Computed values

HSE06-D3(BJ)//r²SCAN+rVV10 gives the etch step (*CH2)SiF3 + HF(g) + NH3(g) → *CH3 + NH3(g) + SiF4(g) (HF breaking the last Si-C back bond, with NH3 as the proton's relay) on single-silanol-terminated (101) surface of α-cristobalite SiO2 with a hydroxyl density of 4.9 nm⁻² (periodic slab with a lateral area of 1.63 nm²) (remark: the saddle covers only a later part of the step) a calculated gap between the highest occupied and lowest unoccupied levels of the thin slab at the TS, including surface states of 6.45 eV.
HSE06-D3(BJ)//r²SCAN+rVV10 predicts that the reaction Si-H* + SiH2(NHtBu)2 → Si-NHtBu* + SiH3(NHtBu) (ligand's swap with surface hydrogen) on dimerized silicon (100)-(2×1) with one Si–H bond per dimer atom (periodic cell with a 1.18 nm² cross section) (remark: its k-points omit Γ, so the gap may be too wide) has a calculated gap between the highest occupied and lowest unoccupied levels of the unreacted thin slab (surface states included) of 2.12 eV, an ε_HOMO of the starting slab relative to the vacuum level of -5.50 eV, a slab ε_LUMO referenced to the vacuum level (before reaction) of -3.38 eV, a calculated gap between the highest occupied and lowest unoccupied levels of the thin slab at the transition state (surface states included) of 2.08 eV, a calculated E_LUMO − E_HOMO of the thin slab after the step (surface states counted, any volatile product removed) of 2.07 eV and a highest occupied level of the slab relative to the vacuum level after the reaction and removal of any gaseous product of -5.08 eV.
HSE06-D3(BJ)//r²SCAN+rVV10 predicts that the etch step ClF3(g) → ClF (near the surface, with no covalent bond to it) + F (on 1 Ge) + F (on 1 Si) (ClF3 breaking its Cl-F bond) on Si0.5Ge0.5(100)-p(2×2) buckled-dimer surface, no adsorbates (periodic slab with a lateral area of 1.22 nm²) (remark: a lower product lies off this path; its k-points omit Γ, so the gap may be too wide; one random arrangement of the alloy) has a calculated electronic band gap of the product-adsorbed thin slab, with surface states included of 0.87 eV.
HSE06-D3(BJ)//r²SCAN+rVV10 gives the etch step (*N)2SiF2 + PF3(g) → (*N)SiF3 + *N(PF2) (PF3 breaking the Si-N back bond; once the site has reacted with 1 HF; the site also has a dative bond to *NH2) on β-Si3N4(0001) surface with 6.0 NH2 groups and 6.0 NH groups per nm² (periodic slab with a lateral area of 1.50 nm²) a calculated gap between the highest occupied and lowest unoccupied levels of the thin slab before reaction, including surface states of 4.39 eV, a position of the slab's highest filled level prior to reaction, with the vacuum level set to zero of -5.19 eV and a position of the slab's lowest empty level prior to reaction, with the vacuum level set to zero of -0.80 eV.
r²SCAN+rVV10 predicts that the etch step *Al + *OH + HF(g) → *Al-F + H2O(g) (HF turning OH into H2O; once the site has reacted with 1 HF) on unpassivated surface of amorphous Al2O3 (at a site with one Al that starts bonded to O at 1.78, O at 1.79, O at 1.86, O at 1.89 and O at 1.89 Å, 1.11 nm² cell) (remark: one patch of a glass that a learned potential made) has a calculated gap between the highest occupied and lowest unoccupied levels of the thin slab before reaction, including surface states of 4.40 eV.
HSE06-D3(BJ)//r²SCAN+rVV10 gives the etch step (*Ge)2(*GeH)Ge• + CF4(g) → (*Ge)2(*GeH)GeF + CF3(g) (the dangling bond taking F from CF4) on dimerized Ge(100)-(2×1) with one terminal Ge-H bond per dimer atom (periodic slab with a lateral area of 1.28 nm²) (remark: its k-points omit Γ, so the gap may be too wide) a calculated gap between the highest occupied and lowest unoccupied levels of the thin slab before reaction, including surface states of 1.09 eV, a position of the slab's highest filled level prior to reaction, with the vacuum level set to zero of -5.11 eV, a position of the slab's lowest empty level prior to reaction, with the vacuum level set to zero of -4.02 eV, a calculated gap between the highest occupied and lowest unoccupied levels of the thin slab at the TS, including surface states of 1.10 eV, a calculated post-step slab gap (thin slab, incl. surface states, free of gaseous products) of 1.75 eV and a highest occupied energy level of the slab relative to vacuum after the reaction step and removal of any gaseous product of -5.42 eV.
HSE06-D3(BJ)//r²SCAN+rVV10 gives the etch step SOCl2(g) → Cl (on 1 Ga) + SOCl (on 1 Ga and 1 N) (SOCl2 breaking its S-Cl bond) on bare GaN(10-10) (0.99 nm² cell) (remark: a lower product lies off this path) a calculated electronic band gap of the product-adsorbed thin slab, with surface states included of 2.67 eV.
HSE06-D3(BJ)//r²SCAN+rVV10 predicts that the reaction O-H* + AsCl3 → O-AsCl2* + HCl (first ligand exchange) on hydroxylated m-HfO2(-111) with 2.3 terminal and 2.3 bridging OH per nm² (periodic cell with a 1.31 nm² cross section) (remark: the reference surface relaxed to a lower form; the surface rearranged as it relaxed) has a calculated gap between the highest occupied and lowest unoccupied levels of the unreacted thin slab (surface states included) of 5.86 eV, an ε_HOMO of the starting slab relative to the vacuum level of -7.52 eV, a slab ε_LUMO referenced to the vacuum level (before reaction) of -1.67 eV, a calculated gap between the highest occupied and lowest unoccupied levels of the thin slab at the transition state (surface states included) of 5.23 eV, a calculated E_LUMO − E_HOMO of the thin slab after the step (surface states counted, any volatile product removed) of 5.14 eV and a highest occupied level of the slab relative to the vacuum level after the reaction and removal of any gaseous product of -7.92 eV.